Calculated properties

| compound | symmetry | system | functional | remark | result | measured |
|---|---|---|---|---|---|---|
| MgCd2Se2S | Cmc2_1 | Zn interstitial | r2SCAN | - | E_bind (single Zn interstitial) -2.10 eV; voltage for inserting one zinc atom -1.05 V; relaxation volume Ω_rel of an interstitial zinc atom 15.9 Å3; total magnetic moment of the cell with one extra Zn atom relative to the pristine cell 0.00 μB | - |
| Ge2Se3 | R-3m | - | r2SCAN | - | formation energy from the elements -0.2 eV atom⁻¹ | - |
| Sc3AlO | Pm-3m | - | r2SCAN+rVV10 | - | net spin moment 0.0 μB/atom | - |
| Y6Zn23 | Fm-3m | - | r2SCAN | - | lowest antisite pair formation energy 2.04 eV | - |
| SbSiTe3 | R-3 | (0001) face | r2SCAN+rVV10 | - | surface energy σ 0.1 J m⁻² | - |
| RhAsPo | P213 | - | r2SCAN | - | net spin moment 0.0 μB/atom | - |
| L21 Ni2TaGa | - | - | r2SCAN | - | formation energy from the elements -0.4 eV atom⁻¹ | - |
| Sc3OsO | Cmcm | - | r2SCAN | - | formation energy from the elements -1.5 eV atom⁻¹ | - |
| Li3CaMnN3 | R-3 | - | r2SCAN | - | maximum local moment m_max 1.62 μB; μ_0M_s 0.00 T; magnetic energy difference ΔE = E_other − EFM (lowest-energy other order) -93 meV per magnetic atom | - |
| CoSc7Cl12 | R-3 | - | r2SCAN+rVV10 | - | net spin moment 0.0 μB/atom | - |
| YPdCu | Cmcm | - | r2SCAN | - | density 7.69 g/cm^3; decomposition energy (negative if stable) 46 meV per atom; atomization energy per atom 4.63 eV atom⁻¹; D(EF) 0.54 per eV per atom | - |
| WFe2 | P6_3/mmc | double counting: fixed, kelvin: 600 | r2SCAN+DMFT at 600 K with a fixed double counting | - | magnetic-ion character at the poorer band edge in DMFT, set to 0 if gapless or if a wide band determines the gap 0.00 % | - |
| Zr3Al3C5 | P63/mmc | - | PBEsol | - | density 5.21 g/cm^3; decomposition energy (negative if stable) -3 meV per atom; D(EF) 0.09 per eV per atom | density = 5.02 g/cm³ (ceramic) |
| Ti4GeSb2 | I4/mcm | (110) surface | r2SCAN | on (110), with the saddle 0.37 eV below the gas | r2SCAN E_act for surface dissociation of NH3 (gas-phase initial state) 0.00 eV | - |
| Ti3Ru4Si | R-3m | (01-15) surface | r2SCAN | - | surface energy σ 3.0 J m⁻² | - |
| AgScSe2 | P-3m1 | - | r2SCAN | - | density 5.91 g/cm^3; decomposition energy (negative if stable) -1 meV per atom; atomization energy per atom 4.27 eV atom⁻¹ | AgScSe2 (orthorhombic, AgErSe2 type, P212121): density = 5.33 g/cm³ (X-ray density) |